DFT results

Crystal  Symmetry  Theory  Remark  Result
KTmO2  P63/mmc  hybrid DFT (HSE06)  4f levels left out  calculated band gap 5.62 eV
hexagonal yttrium orthoaluminate  -  hybrid DFT (HSE06)  -  calculated minimum direct band gap 5.70 eV